GaAlSe₃ (Cc) was studied in RPBE+D3, where its volume equals 25 Å³ per atom.
HfTiO4 (P21) was studied in DFT-PBEsol, where its volume equals 10 Å³ per atom.